We ran ωB97M-V//ωB97X-D3(BJ) on the gas-phase ion-pair formation e⁻ + AlH(OMe) → Al(OMe)⁺ + H⁻ + e⁻ (remark: not checked against measurements) and found that its thermochemical reaction threshold ΔE(0 K) is 9.36 eV.

We ran ωB97M-V//ωB97X-D3(BJ) on the gas-phase electron-impact dissociative ionization OsOCl$_2$ + e⁻ → O⁺ + OsCl$_2$ + 2e⁻ (remark: not checked against measurements) and found that its thermochemical reaction threshold ΔE(0 K) is 19.17 eV.

When PF2O adsorbed on Co(0001) is calculated with rev-vdW-DF2, the closest O(ads)–Co(surf) contact is 2.13 Å, the closest P(ads)–Co(surf) contact is 2.10 Å, the oxygen–phosphorus bond length in the adsorbate is 1.57 Å and the phosphorus–fluorine bond length in the adsorbate is 1.59 Å.

When the B-B pair ($\mathrm{B_{Si}}$–$\mathrm{B_{Si}}$) in alpha-quartz SiO$_2$ (charge -1, spin 1/2, about C1 symmetry, nucleus: O with 2 B at 1.59 to 1.61 Å, with the most spin) is calculated with PBEsol on HSE06 geometries, the isotropic part of the ¹⁷O hyperfine tensor is -34.7 MHz, the oxygen-17 anisotropic hyperfine constant b, defined by A∥ = a + 2b is -111 MHz, the ¹⁷O nuclear quadrupole coupling e²Qq/h is -9.85 MHz and the atomic spin population (Voronoi partitioning) is 0.727 electrons.

We ran r2SCAN on B interstitial at the coincidence-site-lattice interface between NiAl(110) and Ta-terminated TaN(0001) with the WC structure (one solute atom per 1.51 nm², matched at 13:20 surface cells, rotated by 16.1°, TaN strained by 1.5% and -0.6%) (remark: not checked against measurements; an idealized interface, with no sites tried inside the TaN; the host has moments that may be an artifact; the conductor would break within itself first) and found that its free-surface segregation energy (interstitial, bulk NiAl reference, solute on the TaN fracture face, negative = binding) is -3.16 eV.

We ran DLPNO-CCSD(T)/CBS//B3LYP-D4 plus ωB97M-V/SMD solvation on the aqueous reaction H3PO4 + Ga(OH)2(NHGa(OH)2(H2O))(H2O) → P(O)(OH)2(OGa(OH)2(H2O)) + Ga(OH)2(NH2)(H2O) (undissociated molecules at 1 mol/L in pure water, no explicit solvent) (remark: checked against only a few measurements) and found that its Δ$_r$G(25 °C) is -50.1 kJ/mol.

We ran HSE06 on r²SCAN+rVV10 geometries on ZnO in the flat-layer P6_3/mmc-type hexagonal structure (planarity imposed), 16.7% of cation sites occupied by Mg (clamped to the wurtzite phase's (0001) plane at 0% biaxial strain, one quasi-random Zn40Mg8O48 cell) (remark: this method missed its lab check) and found that its calculated electronic band gap (counting any defect levels) is 3.30 eV.

When an isolated pair of neutral Ga and Pd atoms (lowest electronic state found, head-on collision, by centre-of-mass energy) is calculated with scalar-relativistic PBE0 (remark: not checked against measurements), the distance of closest approach at 1 eV is 1.771 Å, the distance of closest approach at 3 eV is 1.692 Å, the distance of closest approach at 10 eV is 1.536 Å, the distance of closest approach at 30 eV is 1.340 Å, the distance of closest approach at 100 eV is 1.096 Å and the distance of closest approach at 300 eV is 0.856 Å.

When wurtzite AlN with Si on 6.25% of the cation sites and compensating vacancies on 2.08% of the cation sites (stress-free, one quasi-random Al44Si3N48 cell, uniform polarization reversal through the layered hexagonal structure) is calculated with r2SCAN (remark: the same calculation in r2SCAN+rVV10 missed its lab check; real films switch at far lower fields), the intrinsic coercive field from max. dE/dP along the path, forward switching is 32.1 MV/cm and the theoretical intrinsic coercivity from the steepest slope of the polarization-reversal path, backward is 32.1 MV/cm.

We ran PBEsol on r²SCAN+rVV10 geometries on a free-standing (100) slab of polar orthorhombic (Pca21) Hf$_{0.5}$Zr$_{0.5}$O$_2$ with 6 cation layers (polar axis c, Hf and Zr in alternate planes, with 1 × (O added as a peroxide) on each face per 26 Å² cell) (remark: not checked against measurements) and found that its surface formation energy (mean of both faces, relative to the crystal and free O2 at 0 K) is 1.49 J/m2, its excess energy over the bulk monoclinic (P21/c) polymorph and free O$_2$ molecules at 0 K is 451.3 meV per cation, its relative energy of the parent bulk polymorph, referenced to bulk monoclinic P21/c is 55.2 meV per cation, its energy of the peroxide-bearing film minus that of the bare film and the O$_2$ consumed, per added O is -0.081 eV and its vacuum level difference between the polar faces (positive minus negative) is -0.17 eV.

When the reaction PO* → O* + P* on Al/Ni-terminated NiAl(110) is calculated with r²SCAN+rVV10//rev-vdW-DF2 (remark: not checked against measurements), the ΔE$_r$ (each adsorbed species calculated separately) is -0.99 eV.

When the reaction Ag(PH$_3$)(g) + e⁻ → Ag⁻(g) + PH$_3$(g) is calculated with CCSD(T)//ωB97X-D3(BJ) (remark: not checked against measurements), the thermochemical reaction threshold ΔE(0 K) is -1.10 eV.

We ran r²SCAN+rVV10 on ethanol adsorbed on clean W(110) surface (1.13 nm² cell) and found that its supercell dipole moment change due to adsorption, positive when the positive end points to the vacuum is 0.63 e Å, its work-function shift on adsorption is -1.01 eV, its ΔE$_{ZPE}$ of adsorption is 0.03 eV and its entropy of adsorption in the harmonic approximation at 250 °C and 1 bar is -154 J/(mol K).

We ran r²SCAN with HSE06 band edges on Cl incorporated on the N sublattice in ordered Ga$_{0.125}$Al$_{0.875}$N (#8) (an ordered alloy, on the 4b site with 3 Al + 1 Ga neighbours at a mean 1.90 Å, with the pure elements as reservoirs) (remark: a lower state may be missing; not converged with the cell's size; not checked against measurements) and found that its defect formation enthalpy with the Fermi energy at midgap is 3.29 eV and its preferred defect charge q with the electron chemical potential at mid-gap is 2 e.

When Ge on B's site in cubic BAs (F-43m) (charge +1, no free-carrier scattering, 1e20 defects/cm³) is calculated with PBEsol (partly with r²SCAN force constants) + T-matrix and Boltzmann transport (remark: the same calculation in r2SCAN missed its lab check on dopants that give free carriers; from a small supercell, whose images affect the defect strongly), the phonon heat conductivity at a temperature of 200 K is 256 W/(m K), the phonon heat conductivity at a temperature of 400 K is 161 W/(m K) and the phonon heat conductivity at a temperature of 600 K is 121 W/(m K).

We ran CCSD(T)//PBE0-D3(BJ) on the gas-phase reaction ZnH(tBu) → ZnH + tBu (remark: the same calculation in ωB97M-V missed its lab check) and found that its BDE at 298 K is 272.7 kJ/mol.

When Ge incorporated on the S sublattice in 3R-MoS$_2$ (#160) (on the 3a site with 3 Mo neighbours at a mean 2.40 Å) is calculated with HSE06, the emission FWHM at room temperature for hole capture in charge state -2 is 0.20 eV.

When Mn substituting for Cu at the (112)[1-10] symmetric tilt grain boundary in θ-CuAl$_2$ (1.21 solute atoms per nm²) is calculated with r2SCAN (remark: not checked against measurements; may include another fault beside the boundary; a lower structure may exist), the segregation energy relative to the equivalent site in bulk CuAl$_2$ (negative if bound), most stable site is -0.36 eV.

We ran r2SCAN on Mn on Si's site in 4H-SiC (P63mc) (on the hexagonal site of Si, net spin 4 μB at charge -1 and 5 μB at charge -2) (remark: such energies were too low in their lab check) and found that its vertical emission energy for recombination of a conduction band electron with the defect in charge state -1 is 0.32 eV, its Franck-Condon photoionization energy for electron release from charge -2 is 0.96 eV, its vertical emission energy for recombination of a valence band hole with the defect in charge state -2 is 1.65 eV and its vertical hole photoionization energy of the defect in charge state -1 is 2.29 eV.

We ran ωB97X-D3(BJ) on gaseous AsI (name: arsenic monoiodide) and found that its Hirshfeld partial charge on arsenic is 0.06 e, its Hirshfeld partial charge on iodine is -0.06 e, its spin population (Hirshfeld) of the arsenic atom is 1.74 and its spin population (Hirshfeld) of the iodine atom is 0.26.

When the reaction Ru(chd)(CO)3 → Ru(chd)(CO)2* + CO* (Ru(chd)(CO)3 = tricarbonyl(1,3-cyclohexadiene)ruthenium) at a full inhibitor layer of aniline (bound by aniline → C6H6N* + ½ H2; 1.9 per nm²) on clean Ru(0001) surface (1.57 nm² cell) is calculated with rev-vdW-DF2//r²SCAN+rVV10 (remark: not checked against measurements), the reaction energy from the separated reactants to the adsorbed products is -3.92 eV.

When AlMe3 adsorbed on fluorinated α-Al2O3(0001), with 5.1 terminal F and 5.1 bridging F per nm² (coverage 0.73 per nm², reacted: split into AlC2H6 (on F) and CH3 (on Al), 1 Al-C bond opened) is calculated with RPBE-D3//r²SCAN+rVV10 (remark: not checked against measurements; counts from the monomer, though the vapour can be largely dimers; other products may be lower), the adsorption energy with surface reaction, referenced to the gas-phase molecule (exothermic negative) is -1.99 eV.

When the intrinsic stacking fault (ISF) on (111) in indium antimonide (InSb) (#216) (repeated every 53 Å) is calculated with HSE06 on r²SCAN geometries (remark: the cell has little or no gap), the calculated E$_g$ without the fault is 0.251 eV.

When the gas-phase reaction RuF2 → RuF + F is calculated with PBE0-D3(BJ) (remark: not checked against measurements; spin-orbit coupling is treated only roughly), the BDE at 298 K is 512.8 kJ/mol and the reaction entropy ΔS$_r$ (298 K, 1 bar) is 129 J/(mol K).